Computed values

ZrS3 on WSe2 | r2SCAN+rVV10 with HSE06 band edges (remark: this method failed a lab check: barrier for holes) | Ev(WSe2) - Ev(ZrS3) 1.36 eV
MoP(10-10) [P-6m2] with an In(001) [I4/mmm] overlayer, coincidence cell 4 | r2SCAN+rVV10 | work per unit area to separate the interface into two free surfaces 1.35 J/m^2 | minimum distance across the interface d_min 2.68 angstrom | contact potential Vc -1.51 eV
ordered ZnTe0.125Se0.875 in F-43m, no. 216 | HSE06 hybrid DFT | HSE06 conduction-band complexity factor 0.9 | HSE06 conduction-band effective mass in the light-mass direction 0.14 m_0 | HSE06 electron effective mass along the heaviest direction 0.14 m_0 | HSE06 minimum direct CB1–CB2 splitting near the CBM 1.05 eV | assured electron complexity factor (HSE06) 0.9 | assured HSE06 electron DOS effective mass 0.14 m_0
Mg(0001) [P63/mmc] with a Cr3C2(001) [Pnma] overlayer | r2SCAN+rVV10 | work per unit area to separate the interface into two free surfaces 2.45 J/m^2 | minimum distance across the interface d_min 2.54 angstrom | contact potential Vc 0.970 eV